formula  case  method  remark  activation barrier (from the adsorbed state) [eV]  transition-state energy (relative to the separated reactants) [eV]  reverse barrier (from the adsorbed products) [eV]
OH-terminated α-quartz SiO₂(0001) (9.7 geminal silanols/nm²)  etch step (*O)2Si(OH)2 + HF(g) → (*O)2SiF(OH) + H2O(g) (HF replacing OH), 1.44 nm² slab cell  ωB97M-V//r²SCAN+rVV10  r2SCAN+rVV10 missed its lab check on barriers  1.12  0.66  1.13